Crystal, Symmetry, Method, Result
CaPuO₂I, P2₁/m, r2SCAN+U, Pu 6d orbital occupancy per atom 1.4; occupied Pu 6d band centre relative to the VBM -4.16 eV; Pu 5f orbital occupancy per atom 5.2; occupied Pu 5f band centre relative to the VBM -0.76 eV; O 2p orbital occupancy per atom 5.0; occupied O 2p band centre relative to the VBM -3.63 eV
Tl2YNpSe4, P2/m, r2SCAN+rVV10, Tl 6s orbital occupancy per atom 1.9; occupied Tl 6s band centre relative to the VBM -5.27 eV; Tl 6p orbital occupancy per atom 0.9; Y 4d orbital occupancy per atom 1.8; Np 6d orbital occupancy per atom 2.0; Np 5f orbital occupancy per atom 4.2